First-principles data

When PtMnSe2S2 (P2/m, #10) is calculated with LDA (VWN)+U (remark: not the ground state; doubtful: it includes the strain energy of another functional's geometry), the formation energy referenced to the P2/m phases of MnPtSe4 and MnPtS4 is 13.86 meV atom⁻¹.